Simulation summary

Within r2SCAN+rVV10, monoclinic CrMn2S6 in C2/m is found to have a μ_0M of 0.57 T and a spin polarisation P(E_F) of 66 %.